compound; space group; functional; remark; result
CsCl-type InLa; -; r2SCAN; -; formation energy -0.64 eV atom⁻¹
CuGaO₅V; #62; r²SCANh; -; "calculated minimum direct band gap 3.12 eV; calculated band gap in the presence of spin-orbit coupling 3.04 eV; mass per unit volume 4.66 g/cm^3"
Cu₃GaO₆; #14; r2SCAN; -; "largest local moment 0.89 μB; μ_0M_s 0.00 T"
AsCsTe (231) surface; #82; r²SCAN+rVV10; perhaps lowered by a distortion; specific surface energy 0.20 J/m2
PdZrO3; P-1; r2SCAN; -; "mass per unit volume 6.71 g/cm^3; cohesive energy (E_coh) 6.08 eV atom⁻¹; total DOS at the Fermi energy 0.098 per eV per atom"
CoGaNbS4; P-4m2; r²SCAN+rVV10; the magnetic order is undecided; "largest local moment 0.70 μB; μ_0M_s 0.04 T; Fermi-level spin polarization magnitude 65 %; energy gain of the FM state over the most stable alternative spin configuration 0.0 meV per magnetic atom"
InSn₂V₉; #165; r2SCAN; -; B0 114 GPa
KHf2V3O12; R-3c; G0W0 with the Bethe-Salpeter equation (from r²SCAN); estimated for the indirect exciton, with the direct one at 3.85 eV; calculated G0W0+BSE optical gap 3.68 eV
As₄CdGe₂Zn (103) surface; #121; r²SCAN+rVV10; -; work function Φ 4.54 eV
B₄FeMn₂Ni; #51; r2SCAN; -; "modulus of rigidity 167 GPa; Young's modulus E 404 GPa"
Cr₂Cu₅Ga₃; #47; r2SCAN; -; formation energy -0.01 eV atom⁻¹
Ni₂Te₃Ti; #11; r²SCAN+rVV10; -; "mass per unit volume 6.73 g/cm^3; cohesive energy (E_coh) 4.18 eV atom⁻¹; total DOS at the Fermi energy 0.28 per eV per atom"